a film of SrHCl (001) on Ca4Sb2O (001) was studied in r2SCAN+rVV10, where its work of separation equals 0.337 J/m², its shortest distance across equals 2.91 Å and its interface dipole equals -0.475 eV.
Within r2SCAN+rVV10, a film of GaF3 (10-14) on Sr3SiO (100) is found to have a work of separation of 2.39 J/m², a shortest distance across of 2.25 Å and an interface dipole of 3.94 eV.
I4/mcm Ta2Si(101) on Pm-3n W(100) was studied in r2SCAN+rVV10, where its work of separation equals 5.52 J/m², its shortest distance across equals 2.44 Å and its contact potential equals -1.05 eV.
Within r2SCAN+rVV10, P42/mnm IrO2(100) on R-3m KPrS2(10-14) (remark: this method failed a lab check: work of separation) is found to have a work of separation of 1.40 J/m².
a film of Sn (100) on HoS (100) was studied in r2SCAN+rVV10, where its work of separation equals 1.34 J/m², its shortest distance across equals 3.13 Å and its contact potential equals 1.65 eV.
a film of NbB (010) on TiC (100) was studied in r2SCAN+rVV10, where its work of separation equals 3.74 J/m², its shortest distance across equals 1.69 Å and its contact potential equals -0.513 eV.
Within r2SCAN+rVV10, Fm-3m HfN(100) on F-43m GaP(110) (remark: this method failed a lab check: work of separation) is found to have a work of separation of 1.60 J/m².
Within r2SCAN+rVV10, a film of Al (111) on GaF3 (10-14), lattice match 2 (remark: this method failed a lab check: work of separation) is found to have a work of separation of 1.14 J/m².
a film of Al (100) on HoHg (100) was studied in r2SCAN+rVV10, where its work of separation equals 2.53 J/m², its shortest distance across equals 2.91 Å and its contact potential equals 0.893 eV.
I4/mmm TiH2(101) on Fm-3m Au(100) was studied in r2SCAN+rVV10, where its work of separation equals 2.24 J/m², its shortest distance across equals 2.42 Å and its contact potential equals -1.03 eV.
a film of Au (111) on CuAlSe2 (101), lattice match 3 was studied in r2SCAN+rVV10 (remark: this method failed a lab check: work of separation), where its work of separation equals 0.972 J/m².
Within r2SCAN+rVV10, a film of Rh (111) on tetragonal HfO2 (101) (remark: this method failed a lab check: work of separation) is found to have a work of separation of 1.57 J/m².
Within r2SCAN+rVV10, F-43m CdTe(110) on P-3m1 HfS2(0001) is found to have a work of separation of 0.190 J/m², a shortest distance across of 3.58 Å and an interface dipole of -0.0707 eV.
Within r2SCAN+rVV10, a film of Xe (110) on Cu2O (110) is found to have a work of separation of 0.284 J/m², a shortest distance across of 2.67 Å and an interface dipole of -1.38 eV.
Within r2SCAN+rVV10, Fd-3m Si(111) on R-3 ZnGeO3(0001) is found to have a work of separation of 1.13 J/m², a shortest distance across of 1.71 Å and an interface dipole of 1.10 eV.
Within r2SCAN+rVV10, a film of YSF (10-10) on BaSnO3 (110), lattice match 2 is found to have a work of separation of 1.53 J/m², a shortest distance across of 2.22 Å and an interface dipole of 0.734 eV.
a film of NiBr2 (0001) on Si (110) was studied in r2SCAN+rVV10, where its work of separation equals 0.208 J/m², its shortest distance across equals 3.56 Å and its interface dipole equals -0.0285 eV.
I-4 Cu2ZnSnSe4(100) on Pm-3m SrTiO3(100) was studied in r2SCAN+rVV10, where its work of separation equals 0.341 J/m², its shortest distance across equals 2.82 Å and its interface dipole equals -0.785 eV.
Within r2SCAN+rVV10, a film of NdGa2 (0001) on Mo2C (101) is found to have a work of separation of 3.56 J/m², a shortest distance across of 2.33 Å and a contact potential of 0.732 eV.
Within r2SCAN+rVV10, a film of ScS (100) on KF (100) (remark: this method failed a lab check: work of separation) is found to have a work of separation of 0.602 J/m².
Within r2SCAN+rVV10, Pnma Ni3B(010) on Fm-3m Cu(111) is found to have a work of separation of 4.19 J/m², a shortest distance across of 2.36 Å and a contact potential of -0.0758 eV.
Within r2SCAN+rVV10, a film of LiTl (110) on CoPt (001), lattice match 2 is found to have a work of separation of 2.85 J/m², a shortest distance across of 2.56 Å and a contact potential of -1.43 eV.
a film of V3B2 (201) on cubic CdS (110) was studied in r2SCAN+rVV10 (remark: this method failed a lab check: work of separation), where its work of separation equals 2.07 J/m².
a film of PrBr3 (10-10) on CaMg2As2 (10-11) was studied in r2SCAN+rVV10, where its work of separation equals 0.285 J/m², its shortest distance across equals 2.93 Å and its interface dipole equals 0.177 eV.